Computed values

crystal & space group & functional & remark & result \\
\hline
C7H12O2 & P21 & r²SCAN+rVV10 & - & elastic constant C46 -0.1 GPa \\
C14H8CuF4N4O4 & P-1 & r²SCAN+rVV10 & - & elastic constant C44 8.5 GPa; elastic constant C55 6.5 GPa; elastic constant C66 23.7 GPa; elastic constant C14 2.6 GPa; elastic constant C15 0.8 GPa; elastic constant C16 22.8 GPa \\
Nb4Fe2N & Fd-3m & r2SCAN meta-GGA & - & elastic constant C11 367 GPa; elastic constant C12 133 GPa; elastic constant C44 105 GPa \\
Ca2HfTaP4 & P2/m & r2SCAN meta-GGA & - & elastic constant C44 80.8 GPa; elastic constant C55 80.9 GPa; elastic constant C66 68.9 GPa; elastic constant C15 -26.7 GPa; elastic constant C25 27.0 GPa; elastic constant C35 0.0 GPa \\
CaPtGaAl2 & I4mm & r2SCAN meta-GGA & - & elastic constant C11 139 GPa; elastic constant C12 38.4 GPa; elastic constant C13 73.1 GPa; elastic constant C33 153 GPa; elastic constant C44 41.5 GPa; elastic constant C66 38.6 GPa \\
Ba3Al2P4 & Pnma & r²SCAN+rVV10 & - & elastic constant C44 26.4 GPa; elastic constant C55 30.8 GPa; elastic constant C66 23.0 GPa \\
C14H8AgN3O3 & P-1 & r²SCAN+rVV10 & - & elastic constant C45 -0.7 GPa; elastic constant C46 1.5 GPa; elastic constant C56 -0.6 GPa \\
LaZrSb & P4/nmm & r²SCAN+rVV10 & - & elastic constant C11 111 GPa; elastic constant C12 70.8 GPa; elastic constant C13 48.9 GPa; elastic constant C33 125 GPa; elastic constant C44 39.4 GPa; elastic constant C66 65.5 GPa \\
CaAg2Bi2 & Cmcm & r²SCAN+rVV10 & - & elastic constant C44 17.3 GPa; elastic constant C55 27.5 GPa; elastic constant C66 14.7 GPa \\
La6Si2Te3Se & C2/m & r²SCAN+rVV10 & - & elastic constant C46 -10.2 GPa \\
BaPr2Sc2O7 & P42/mnm & r2SCAN meta-GGA & - & elastic constant C11 233 GPa; elastic constant C12 90.8 GPa; elastic constant C13 106 GPa; elastic constant C33 238 GPa; elastic constant C44 80.0 GPa; elastic constant C66 81.0 GPa \\
CoTaTe2 & P3m1 & r²SCAN+rVV10 & - & elastic constant C11 168 GPa; elastic constant C12 72.3 GPa; elastic constant C13 11.9 GPa; elastic constant C33 47.0 GPa; elastic constant C44 10.4 GPa; elastic constant C14 1.1 GPa \\
hafnium digermanide (HfGe2) & Cmcm & r2SCAN meta-GGA & - & elastic constant C44 73.7 GPa; elastic constant C55 106 GPa; elastic constant C66 68.2 GPa \\
Zr2IrCu & Pmc21 & r2SCAN meta-GGA & - & elastic constant C44 38.7 GPa; elastic constant C55 69.8 GPa; elastic constant C66 72.5 GPa \\
MgCrP2O7 & C2 & r²SCAN+U & - & elastic constant C11 184 GPa; elastic constant C12 55.0 GPa; elastic constant C13 82.7 GPa; elastic constant C22 236 GPa; elastic constant C23 118 GPa; elastic constant C33 216 GPa \\
EuPdPb2 & Cmcm & r2SCAN meta-GGA & - & elastic constant C11 95.8 GPa; elastic constant C12 37.2 GPa; elastic constant C13 56.7 GPa; elastic constant C22 83.1 GPa; elastic constant C23 39.8 GPa; elastic constant C33 71.8 GPa \\
Er3CuSnS7 & P6_3 & r2SCAN meta-GGA & - & elastic constant C11 118 GPa; elastic constant C12 44.7 GPa; elastic constant C13 48.8 GPa; elastic constant C33 89.0 GPa; elastic constant C44 31.2 GPa \\
Sr3Ca2Rh2 & C2/m & r2SCAN meta-GGA & - & elastic constant C46 -3.8 GPa \\
LiSmO2 & P2_1/c & r2SCAN meta-GGA & - & elastic constant C11 243 GPa; elastic constant C12 90.2 GPa; elastic constant C13 53.0 GPa; elastic constant C22 284 GPa; elastic constant C23 86.5 GPa; elastic constant C33 158 GPa \\
Co2InSnO6 & R3 & r²SCAN+U & - & elastic constant C11 322 GPa; elastic constant C12 150 GPa; elastic constant C13 116 GPa; elastic constant C33 240 GPa; elastic constant C44 71.9 GPa; elastic constant C14 6.4 GPa \\
Na2U(PO4)2 & P-3 & r²SCAN+U & - & elastic constant C11 72.4 GPa; elastic constant C12 25.3 GPa; elastic constant C13 44.2 GPa; elastic constant C33 114 GPa; elastic constant C44 19.3 GPa; elastic constant C14 8.6 GPa \\
Cd3Te2Se & Cc & r²SCAN+rVV10 & - & elastic constant C44 12.1 GPa; elastic constant C55 11.9 GPa; elastic constant C66 16.2 GPa; elastic constant C15 5.8 GPa; elastic constant C25 -5.7 GPa; elastic constant C35 -0.1 GPa \\
MgCr2F12 & P-1 & r²SCAN+U+rVV10 & - & elastic constant C11 52.5 GPa; elastic constant C12 4.4 GPa; elastic constant C13 8.0 GPa; elastic constant C22 45.4 GPa; elastic constant C23 12.5 GPa; elastic constant C33 56.3 GPa \\
C13H15N3O2 & P-1 & r²SCAN+rVV10 & - & elastic constant C11 20.3 GPa; elastic constant C12 7.3 GPa; elastic constant C13 10.2 GPa; elastic constant C22 27.4 GPa; elastic constant C23 12.9 GPa; elastic constant C33 47.0 GPa \\
La2Zn7Sn & P-4m2 & r2SCAN meta-GGA & - & elastic constant C11 134 GPa; elastic constant C12 28.6 GPa; elastic constant C13 58.6 GPa; elastic constant C33 114 GPa; elastic constant C44 50.7 GPa; elastic constant C66 34.1 GPa \\
AsPO5 & C2/c & r2SCAN meta-GGA & - & elastic constant C11 168 GPa; elastic constant C12 101 GPa; elastic constant C13 78.3 GPa; elastic constant C22 238 GPa; elastic constant C23 76.4 GPa; elastic constant C33 348 GPa \\
Ca2RhAs2 & C2/m & r2SCAN meta-GGA & - & elastic constant C11 90.7 GPa; elastic constant C12 60.4 GPa; elastic constant C13 27.1 GPa; elastic constant C22 145 GPa; elastic constant C23 33.3 GPa; elastic constant C33 104 GPa \\
Bi4SnS7 & Cm & r²SCAN+rVV10 & - & elastic constant C46 -2.5 GPa \\
KInGe2O6 & C2/c & r2SCAN meta-GGA & - & elastic constant C44 45.1 GPa; elastic constant C55 44.7 GPa; elastic constant C66 62.6 GPa; elastic constant C15 4.3 GPa; elastic constant C25 -0.4 GPa; elastic constant C35 7.7 GPa \\
NbW3S8 & Pmm2 & r²SCAN+rVV10 & - & elastic constant C11 240 GPa; elastic constant C12 9.4 GPa; elastic constant C13 58.9 GPa; elastic constant C22 56.3 GPa; elastic constant C23 9.6 GPa; elastic constant C33 238 GPa \\
Mg2ZrIn5 & I4/mmm & r2SCAN meta-GGA & elastically unstable & elastic constant C11 58.7 GPa; elastic constant C12 70.6 GPa; elastic constant C13 48.2 GPa; elastic constant C33 99.5 GPa; elastic constant C44 28.4 GPa; elastic constant C66 29.4 GPa \\
Y6IrO12 & R-3 & r2SCAN meta-GGA & - & elastic constant C11 246 GPa; elastic constant C12 122 GPa; elastic constant C13 100 GPa; elastic constant C33 259 GPa; elastic constant C44 78.5 GPa; elastic constant C14 -4.4 GPa \\